DFT results

Sn₃Ge₇Si₂ (#8), neutral tin vacancy (site 2 of 3), periodic cell with 36 atoms by MS2 → DOS within ~0.4 eV of E_F 0.185 states/eV per atom
ZrPdTe₄ (#164) by DFT-LDA → DOS within ~0.4 eV of E_F 0.472 states/eV per atom
ScAu2Al (Fm-3m), Cd substituting for Al, 1 in 8 by r²SCAN+rVV10 → DOS within ~0.4 eV of E_F 0.411 states/eV per atom
Mg5RhCu4 (P4/mmm), neutral Mg vacancy (site 3 of 3), 40-atom cell by HSE → DOS within ~0.4 eV of E_F 0.266 states/eV per atom
Ba₂MgCu₃Sb₄ (#21), lithium on the copper site (4-fold site), 1 out of 9 by r²SCAN → DOS within ~0.4 eV of E_F 0.129 states/eV per atom
Pt₂Bi₃Te (#147), molybdenum on the bismuth site, 1 out of 18 by r²SCAN+SOC → DOS within ~0.4 eV of E_F 0.450 states/eV per atom
Ta₃S₄ (#176) by GGA-PBEsol → DOS within ~0.4 eV of E_F 0.362 states/eV per atom
Sr₂Pt₂Al₃ (#12) by DFT-LDA → DOS within ~0.4 eV of E_F 0.448 states/eV per atom
CuPd₄O₈ (#160) by WC → DOS within ~0.4 eV of E_F 0.514 states/eV per atom, maximum spin magnetic moment on a single atom 0.000 μ_B
CaPdIn₅ (#123), neutral palladium vacancy, periodic cell with 28 atoms by r²SCAN → DOS within ~0.4 eV of E_F 0.358 states/eV per atom
Ba₂Hg (#139), indium on the mercury site, 1 out of 9 by GGA-PBEsol → DOS within ~0.4 eV of E_F 0.929 states/eV per atom
alpha-titanium(III) oxide, copper on the titanium site, 1 out of 16 by HSE → DOS within ~0.4 eV of E_F 0.146 states/eV per atom
Hf6Zn5CoN2 (Ima2), middle pair by HSE (remark: doubtful: the average over energy may be far from the value at the Fermi level itself, and can even change the other way) → DOS within ~0.4 eV of E_F 0.429 states/eV per atom
NbMoSe3Te (P-3m1), Cl substituting for Te, 1 in 6 by r²SCAN+rVV10 → DOS within ~0.4 eV of E_F 0.387 states/eV per atom
HfZr₂PtTe₈ (#156), neutral zirconium vacancy (site 2 of 2), periodic cell with 36 atoms by r²SCAN+D3(BJ) (remark: doubtful: the cell's symmetry or starting geometry may have kept it from a lower structure) → DOS within ~0.4 eV of E_F 0.327 states/eV per atom
W₂MoAl₈ (#12) by HSE (remark: doubtful: the average over energy may be far from the value at the Fermi level itself, and can even change the other way) → DOS within ~0.4 eV of E_F 0.123 states/eV per atom
NbPd₂ (#71), tungsten on the niobium site, x_W = 20% by HSE12s → DOS within ~0.4 eV of E_F 0.480 states/eV per atom
LaRh₂Zn₃ (#191), platinum on the rhodium site, 1 out of 12 by r²SCAN → DOS within ~0.4 eV of E_F 0.483 states/eV per atom
Fe3Si (P63/mmc), In substituting for Si, 25% In by GGA-PBEsol → DOS within ~0.4 eV of E_F 0.910 states/eV per atom, spin polarization ratio near the Fermi energy -18.75 %, net μ_spin per cell 24.14 μ_B, maximum spin magnetic moment on a single atom 2.083 μ_B
ζ′-Au₅Sn, palladium on the tin site, 1 out of 4 by HSE (remark: doubtful) → DOS within ~0.4 eV of E_F 0.307 states/eV per atom
Sr₄PdZn₃ (#25), neutral zinc vacancy (site 1 of 3), periodic cell with 32 atoms by r²SCAN+SOC → DOS within ~0.4 eV of E_F 0.667 states/eV per atom
Ba₂Au₃CuAs₄ (#21), silver on the gold site (5-fold site), 1 out of 9 by HSE → DOS within ~0.4 eV of E_F 0.300 states/eV per atom
V₃Ni (#223), lead on the vanadium site, 1 out of 24 by r²SCAN+SOC → DOS within ~0.4 eV of E_F 1.168 states/eV per atom
Nb₂PdAl₃ (#194), titanium on the niobium site, 1 out of 12 by GGA-PBEsol → DOS within ~0.4 eV of E_F 0.503 states/eV per atom
Sb5Se5S2 (C2/m) by BEEF-vdW → DOS within ~0.4 eV of E_F 0.307 states/eV per atom
ScMn₂C₂ (#70) by HSE12s → DOS within ~0.4 eV of E_F 0.227 states/eV per atom
Ni₃Al₈ (#12) by r²SCAN → DOS within ~0.4 eV of E_F 0.466 states/eV per atom
MgSc₂Hf (#123), neutral magnesium-on-scandium antisite, periodic cell with 48 atoms by r²SCAN → DOS within ~0.4 eV of E_F 0.934 states/eV per atom
rhombohedral nickel carbide, nitrogen on the carbon site, 1 out of 8 by r²SCAN+rVV10 → DOS within ~0.4 eV of E_F 0.589 states/eV per atom
Co₄Pt₅Ni (#123), manganese on the cobalt site (site 2 of 2), x_Mn = 12.5% by r²SCAN → DOS within ~0.4 eV of E_F 0.808 states/eV per atom, spin polarization ratio near the Fermi energy -56.80 %, net μ_spin per cell 23.74 μ_B, maximum spin magnetic moment on a single atom 3.951 μ_B
Ca₂RhN₂ (#139), neutral calcium vacancy, periodic cell with 25 atoms by GGA-PBEsol → DOS within ~0.4 eV of E_F 0.663 states/eV per atom
YCuMnTe₃ (#63) by r²SCAN+rVV10 → DOS within ~0.4 eV of E_F 0.095 states/eV per atom, spin polarization ratio near the Fermi energy 25.97 %, maximum spin magnetic moment on a single atom 4.301 μ_B